DFT results

Calculations on TlNbWO6 in Imma with r²SCAN yield a CBM effective mass of 1.10 m_e.